First-principles data

| Crystal | Space group | Method | Average DOS within approximately ±0.4 eV of the Fermi level [states/eV per atom] |
|---|---|---|---|
| Bi2P2Te2S | P2/m | GGA-PBE | 0.383 |